{"compound": "alpha-cristobalite SiO2 (101) surface carrying 4.9 × 10¹⁴ single silanols/cm²", "system": "band of the Ru-O stretch of OH bonded to Ru (one mode per cell) at the reacting site after the step O-Ru(C5H5)* + H2O → O-Ru(OH)* + CpH (earlier: RuCp2 binds at O-H and loses Cp as CpH), computational cell 1.6 nm² in area", "method": "r²SCAN+rVV10", "remark": "not checked against measurements; the product may have lower forms; less sure, as it couples to atoms that were held", "infrared band strength per cell for out-of-plane polarisation [km/mol]": 33}
{"compound": "hydroxylated (0001) face of La2O3 in the hexagonal phase with an areal density of 10.0 OH per nm²", "system": "band of the O-H stretch of OH bonded to three La (the higher in wavenumber of 2 such; one mode per cell) at the reacting site before the step O-H* + O-HfCl3* → (O)2HfCl2* + HCl (earlier: HfCl4 binds at O-H and loses Cl as HCl), computational cell 1.2 nm² in area", "method": "rev-vdW-DF2", "remark": "not checked against measurements; one of several forms of this termination", "infrared band strength per cell for out-of-plane polarisation [km/mol]": 10}
{"compound": "β-Si3N4(10-10) with 4.5 NH2 and 4.5 NH per nm²", "system": "band of the N-H stretch of weakly hydrogen-bonded NH bonded to two Si (3 modes per cell) at the reacting site after the step N-H* + HfCl4 → N-HfCl3* + HCl, 1.3 nm² cell", "method": "DFT-PBEsol", "remark": "not checked against measurements; the product may have lower forms; rough, from few k-points", "IR intensity per cell summed over both in-plane directions [km/mol]": 350}
{"compound": "(110) face of GaAs whose topmost Ga atoms each carry one OH and whose topmost As atoms each carry one H", "system": "band of the symmetric C-H stretch of CH3 bonded to Si (3 modes per cell) at the reacting site after the step O-H* + SiMe3(NMe2) → O-SiMe3* + HNMe2, computational cell 1.4 nm² in area", "method": "DFT-PBEsol", "remark": "not checked against measurements; the product may have lower forms; rough, from few k-points", "IR intensity per cell summed over both in-plane directions [km/mol]": 27}
{"compound": "bare Mo(110)", "system": "band of the torsion of CH3 bonded to two Mo and Pt (mixed with the symmetric Mo-C stretch of CH3 bonded to two Mo and Pt; one mode per cell) at the reacting site after the step Pt(MeCp)Me3 → Pt(MeCp)Me2* + Me*, 1.1 nm² cell", "method": "rev-vdW-DF2", "remark": "not checked against measurements; other bonds also changed, which the equation doesn't show; the product may have lower forms", "infrared band strength per cell for out-of-plane polarisation [km/mol]": 0.1}
{"compound": "m-ZrO2(-111) surface without adsorbates", "system": "band of the C-H stretch of CH3 bonded to N (the lower in wavenumber of 2 such; one mode per cell) at the reacting site after the step SiMe3(NMe2) → SiMe3* + NMe2*, computational cell 1.3 nm² in area", "method": "rev-vdW-DF2", "remark": "not checked against measurements; the product may have lower forms", "infrared band strength per cell for out-of-plane polarisation [km/mol]": 9.9}
{"compound": "clean Ir(111)", "system": "band of the Ir-O stretch of O bonded to Ir and Ru (2 modes per cell) at the reacting site after the step RuO4 → RuO3* + O*, computational cell 1.0 nm² in area", "method": "r²SCAN+rVV10", "remark": "not checked against measurements; the product may have lower forms", "infrared band strength per cell for out-of-plane polarisation [km/mol]": 3.7}
{"compound": "clean p(2×2)-reconstructed Ge(100) surface with asymmetric dimers", "system": "band of the Mo-O stretch of O bonded to Ge and Mo (one mode per cell) at the reacting site after the step MoO2Cl2 → MoO2Cl* + Cl*, computational cell 1.3 nm² in area", "method": "rev-vdW-DF2", "remark": "not checked against measurements; the product may have lower forms", "infrared band strength per cell for out-of-plane polarisation [km/mol]": 0.5}
{"compound": "m-HfO2(-111) surface without adsorbates", "system": "band of the C-H stretch of CH3 bonded to N (the higher in wavenumber of 2 such; one mode per cell) at the reacting site after the step SiMe2(NMe2)2 → SiMe2(NMe2)* + NMe2*, computational cell 1.3 nm² in area", "method": "DFT-PBEsol", "remark": "not checked against measurements; the product may have lower forms", "infrared band strength per cell for out-of-plane polarisation [km/mol]": 1.3}
{"compound": "H-passivated Si0.5Ge0.5(100)-2×1 surface with one H atom per dimer atom", "system": "band of the Ge-H stretch of GeH bonded to three Si (one mode per cell) at the reacting site after the step Si-H* + Hf(NEtMe)4 → Si-Hf(NEtMe)3* + HNEtMe, computational cell 1.2 nm² in area", "method": "DFT-PBEsol", "remark": "not checked against measurements; one random arrangement of the alloy; the product may have lower forms", "infrared band strength per cell for out-of-plane polarisation [km/mol]": 10}
{"compound": "amorphous InGaZnO4 slab bearing 6.9 OH per square nanometer of surface", "system": "band of the torsion of OH bonded to Ga (one mode per cell) at the reacting site before the step O-H* + WF6 → O-WF5* + HF, computational cell 1.2 nm² in area", "method": "r²SCAN+rVV10", "remark": "not checked against measurements; one small patch, and a learned potential made the glass", "infrared band strength per cell for out-of-plane polarisation [km/mol]": 17}
{"compound": "hydroxylated α-Al2O3(0001), with 15.3 bridging OH per nm²", "system": "band of the rock of CH2 bonded to C and Si (mixed with the Si-C stretch of CH2 bonded to C and Si; the lower in wavenumber of 2 such; one mode per cell) at the reacting site after the step O-H* + Si(nPr)Cl3 → O-Si(nPr)Cl2* + HCl, 1.4 nm² cell", "method": "rev-vdW-DF2", "remark": "not checked against measurements; the product may have lower forms", "infrared band strength per cell for out-of-plane polarisation [km/mol]": 18}
{"compound": "bare (110) facet of InAs", "system": "band of the Hf-Cl stretch of Cl bonded to Hf (the lower in wavenumber of 2 such; one mode per cell) at the reacting site after the step HfCl4 → HfCl3* + Cl*, computational cell 1.6 nm² in area", "method": "r²SCAN+rVV10", "remark": "not checked against measurements; noisy force constants; the product may have lower forms", "infrared band strength per cell for out-of-plane polarisation [km/mol]": 0.0}
{"compound": "Si(001)-2×1 surface without adsorbates", "system": "band of the bend of SiH bonded to three Si (2 modes per cell) at the reacting site after the step SiH3CH3(g) → SiH2CH3* + H* (at the two atoms of one dimer (bare Si and bare Si)), computational cell 2.4 nm² in area", "method": "r²SCAN+rVV10", "remark": "not checked against measurements; the product may have lower forms", "infrared band strength per cell for out-of-plane polarisation [km/mol]": 0.3}
{"compound": "clean Al(111)", "system": "band of the skeletal bend at CH bonded to two C (mixed with the skeletal bend at CH bonded to Al and two C; the lower in wavenumber of 2 such; one mode per cell) at the reacting site after the step RuCp2 → Ru(C5H5)* + C5H5*, computational cell 1.1 nm² in area", "method": "DFT-PBEsol", "remark": "not checked against measurements; the product may have lower forms", "infrared band strength per cell for out-of-plane polarisation [km/mol]": 0.1}
{"compound": "clean Ru(0001)", "system": "band of the scissor of NH2 bonded to two Ru (one mode per cell) at the reacting site before the step NH2* → NH* + H* (earlier: NH2 is adsorbed alone), computational cell 1.0 nm² in area", "method": "r²SCAN+rVV10", "remark": "not checked against measurements", "infrared band strength per cell for out-of-plane polarisation [km/mol]": 30}